DFT results

Ag2AsPSe4 (1-10) [P1], outermost layer Ag, subsurface Se / r2SCAN+rVV10 / mean specific surface energy 0.48 J m-2 / depth of empty surface states below the conduction band minimum 0.29 eV / mean surface stress (f_xx + f_yy)/2 (tension positive) 0.5 N/m
Heusler Ni2MnSb (111), outermost layer Ni, subsurface Sb and, on the other side, outermost layer Mn, subsurface Ni / DFT (r2SCAN) / mean specific surface energy 1.34 J m-2 / mean surface stress (f_xx + f_yy)/2 (tension positive) 1.1 N/m
La2CuGe6 (001) [Amm2], outermost layer 2 Ge, subsurface 2 Ge and Cu and, on the other side, outermost layer La, subsurface Ge, Ge, La and Cu / DFT (r2SCAN) / mean specific surface energy 1.09 J m-2 / mean surface stress (f_xx + f_yy)/2 (tension positive) 0.7 N/m
Cu2TiAl (100) [Fm-3m], outermost layer 2 Cu, subsurface TiAl and, on the other side, outermost layer TiAl, subsurface 2 Cu / DFT (r2SCAN) / mean specific surface energy 2.14 J m-2 / mean surface stress (f_xx + f_yy)/2 (tension positive) 3.2 N/m
Sc4Mg3Hf (100) [P4/mmm], outermost layer half a layer of Sc, subsurface Mg3Hf / DFT (r2SCAN) / mean specific surface energy 1.38 J m-2 / mean surface stress (f_xx + f_yy)/2 (tension positive) 1.2 N/m
YNi3Al9 (0001) [R32], outermost layer 3 Al, subsurface 3 Ni and, on the other side, outermost layer Y2Al3, subsurface 3 Al / DFT (r2SCAN) / mean specific surface energy 1.76 J m-2 / mean surface stress (f_xx + f_yy)/2 (tension positive) 1.3 N/m
La3Au4Ge4 (001) [Immm], outermost layer La, subsurface 2 Au and, on the other side, outermost layer LaGe2, subsurface La / DFT (r2SCAN) / mean specific surface energy 1.11 J m-2 / mean surface stress (f_xx + f_yy)/2 (tension positive) 1.5 N/m
cubic Laves phase LaAl2 (100), outermost layer 2 Al, subsurface La and, on the other side, outermost layer La, subsurface 2 Al / DFT (r2SCAN) / mean specific surface energy 1.32 J m-2 / mean surface stress (f_xx + f_yy)/2 (tension positive) 1.0 N/m
Y8GeP3S4 [R-3m], (0001) surface, ending in 4 S over 4 Y and, on the other side, ending in 4 Y over GeP3 / DFT (r2SCAN) / mean specific surface energy 1.72 J m-2 / mean surface stress (f_xx + f_yy)/2 (tension positive) -0.1 N/m
Ca4Ag3Bi [R-3m], (0001) surface, ending in Ag over Ca and, on the other side, ending in Ca over Bi / DFT (r2SCAN) / mean specific surface energy 0.60 J m-2 / mean surface stress (f_xx + f_yy)/2 (tension positive) 0.3 N/m
Hf3Si (110) [Pm-3m], outermost layer HfSi, subsurface 2 Hf and, on the other side, outermost layer 2 Hf, subsurface HfSi / DFT (r2SCAN) / mean specific surface energy 2.00 J m-2 / mean surface stress (f_xx + f_yy)/2 (tension positive) 2.5 N/m
ScPd2Pb [Fm-3m], (100) surface, ending in ScPb over 2 Pd and, on the other side, ending in 2 Pd over ScPb / DFT (r2SCAN) / mean specific surface energy 1.26 J m-2 / mean surface stress (f_xx + f_yy)/2 (tension positive) 1.6 N/m